Computed values

HCOOH adsorbed on aminated monoclinic HfO2(001), with 3.8 bridging NH2 and 3.8 bridging OH per nm², coverage 0.95 per nm², intact by r2SCAN+rVV10 (remark: the surface is metastable, as it has a lower form; at best metastable, as a reacted form is lower in r2SCAN+rVV10) → E_def(surface) 0.28 eV, E(adsorbate in adsorbed geometry) − E(relaxed free adsorbate) 0.15 eV, adsorbate-slab interaction energy, excluding deformation energies -1.44 eV, adsorption energy contribution from nonlocal vdW correlation -0.25 eV, change in zero-point vibrational energy on adsorption 0.05 eV, maximum harmonic frequency of the adsorbate 3068 cm^-1
RuO4 adsorbed on fluorinated bixbyite In2O3(111), with 3.4 bridging F per nm², coverage 0.56 per nm², intact by r2SCAN+rVV10 → E_def(surface) 0.07 eV, E(adsorbate in adsorbed geometry) − E(relaxed free adsorbate) 0.26 eV, adsorbate-slab interaction energy, excluding deformation energies -1.36 eV, adsorption energy contribution from nonlocal vdW correlation -0.37 eV, change in zero-point vibrational energy on adsorption 0.02 eV, maximum harmonic frequency of the adsorbate 967 cm^-1